Y6MgRu5 (space group Immm), 99Ru Mössbauer spectrum by r²SCAN → site-averaged isomer shift δ<sub>IS</sub> (rel. to Ru metal) -0.16 mm/s
Ba<sub>4</sub>HfO<sub>12</sub>Ru<sub>3</sub> (space group R-3m, no. 166), 99Ru Mössbauer spectrum by r²SCAN → site-averaged isomer shift δ<sub>IS</sub> (rel. to Ru metal) -0.25 mm/s
Ga<sub>5</sub>NiRu<sub>4</sub> (space group P4/mmm, no. 123), 99Ru Mössbauer spectrum by r²SCAN → site-averaged isomer shift δ<sub>IS</sub> (rel. to Ru metal) -0.59 mm/s
Nd<sub>5</sub>P<sub>12</sub>Ru<sub>19</sub> (space group P-62m, no. 189), 99Ru Mössbauer spectrum by r²SCAN → site-averaged isomer shift δ<sub>IS</sub> (rel. to Ru metal) -0.41 mm/s